First-principles data

crystal & space group & case & method & remark & result \\
\hline
trigonal Al$_{2}$In$_{4}$P$_{5}$As & P3m1, trigonal & +1.6% (0001) biaxial strain & HSE06 hybrid DFT & - & calculated direct gap E$_{g}$,dir 1.530 eV; hole conductivity effective mass (directional harmonic mean) 0.268 m0; E(ε) − E(0) 5.897 meV per atom; mean in-plane stress (negative in compression) 2.397 GPa \\
monoclinic C$_{5}$H$_{5}$BO$_{4}$ & P2$_{1}$/c, monoclinic & +1.2% (001) biaxial strain & vdW-DF & - & calculated direct gap E$_{g}$,dir 2.572 eV \\
trigonal InScSe$_{2}$O$_{8}$ & P$\bar{3}$m1, trigonal & - & HSE06 hybrid DFT & - & calculated direct gap E$_{g}$,dir 4.235 eV; median energy of optical transitions 9.048 eV \\
monoclinic Ti$_{2}$ZrPbO$_{7}$ & P2$_{1}$/m, monoclinic & - & HSE06 hybrid DFT & - & calculated direct gap E$_{g}$,dir 3.910 eV \\
monoclinic ordered Ga$_{0.5}$Al$_{1.5}$NAs & Cm, monoclinic & -1.5% biaxial strain in (010), no Poisson relaxation & HSE06 hybrid DFT & - & calculated direct gap E$_{g}$,dir 0.901 eV \\
trigonal ordered Sn$_{0.8}$Ge$_{0.2}$S$_{0.8}$Se$_{1.2}$ & P3m1, trigonal & under uniaxial strain of +3.6% in the [0001] direction, other dimensions fixed & OFR2 & doubtful: the gap is so narrow that the bands may be crossed or inverted & calculated direct gap E$_{g}$,dir 0.505 eV \\
Mg5PbSSe5 & R3 & - & HSE06 hybrid DFT & - & calculated direct gap E$_{g}$,dir 2.887 eV; hole conductivity effective mass (directional harmonic mean) 1.273 m0 \\
rhombohedral WLiNa$_{2}$O$_{3}$Cl$_{3}$ & R3, rhombohedral & - & DSH & - & calculated direct gap E$_{g}$,dir 6.290 eV \\
tetragonal ordered NbCoSi$_{0.5}$Ge$_{0.5}$ & P$\bar{4}$m2, tetragonal & - & MS-PBEl & - & calculated direct gap E$_{g}$,dir 1.405 eV \\
orthorhombic ordered BaMgSi$_{0.5}$Ge$_{0.5}$ & Pmc2$_{1}$, orthorhombic & - & HSE06 hybrid DFT & - & calculated direct gap E$_{g}$,dir 0.394 eV; median energy of optical transitions 2.155 eV \\
monoclinic CdAgTlS$_{2}$ & P2/c, monoclinic & - & GW (G₀W₀@r2SCAN) & - & calculated direct gap E$_{g}$,dir 2.589 eV \\
trigonal CdGaCsCl$_{6}$ & P312, trigonal & - & evGW0@r2SCAN & - & calculated direct gap E$_{g}$,dir 6.872 eV \\
monoclinic C$_{4}$H$_{8}$N$_{2}$O$_{3}$ & P2$_{1}$, monoclinic & pressure: 1 GPa & HSE06+D3 & - & calculated direct gap E$_{g}$,dir 6.168 eV; hole conductivity effective mass (directional harmonic mean) 2.024 m0 \\
Sr2LuBiO6 & C2/m & +1.6% biaxial strain in the (010) plane, other dimensions held & r2SCAN meta-GGA & - & calculated direct gap E$_{g}$,dir 2.384 eV \\
AlAu3O6 & P-1 & - & DFT (PBEsol) & doubtful: it relaxed to a cell whose proportions differ from the given one's by over 8% & calculated direct gap E$_{g}$,dir 1.100 eV \\
C18H4F4N4Te4 & P-1 & - & HSE06+D3 & - & calculated direct gap E$_{g}$,dir 1.852 eV; hole conductivity effective mass (directional harmonic mean) 1.864 m0 \\